tetragonal PtB (platinum monoboride) (I4/mmm), (100) surface, 3.8 Å film by r2SCAN+D3(BJ)-ATM+SOC (remark: doubtful) => density of states within about 0.2 eV of the Fermi level 0.449 states/eV per atom
(110)-oriented monoclinic Ti8C2N3 surface (C2/m), 5.1 Å film by r2SCAN => density of states within about 0.2 eV of the Fermi level 1.041 states/eV per atom